- AlGaNP [#156], +2.4% [112̄0] uniaxial strain: GGA-PBE volume 16 Å³ per atom
- MgNiO2 [Fd-3m]: MACE-MPA-0 (machine-learned potential) volume 10 Å³ per atom
- hafnium chromium nitride HfCrN₂ [#187]: GGA-PBE volume 10 Å³ per atom
- barium strontium lead oxide Ba₂SrPbO [#123]: LAK volume 33 Å³ per atom